Simulation summary

Task: estimate the DD-RSH-CAM result for an oxygen vacancy (VO) in huntite-type neodymium gallium borate (site 18f at 0.03 0.22 0.19) (remark: 4f levels left out).
Answer: (2+/0) CTL above the VBM 5.38 eV, (2+/0) CTL below the CBM 3.15 eV, (0/2-) CTL above the VBM 6.74 eV and (0/2-) CTL below the CBM 1.80 eV